Calculated properties

Formula & Space group & Functional & Mixing enthalpy with respect to Fm-3m PbSe and Fm-3m SnSe [meV atom⁻¹] \\
\hline
Pb3SnSe4 & Pm-3m & PBEsol & 5.458 \\